Simulation summary

| compound | space group | theory | bandwidth of hyperbolic dispersion [eV] | mean ε2 over 800–2500 nm (interband only, no Drude term) |
|---|---|---|---|---|
| La2Pd2Ga3 | C2/m | r2SCAN | 0.00 | 46 |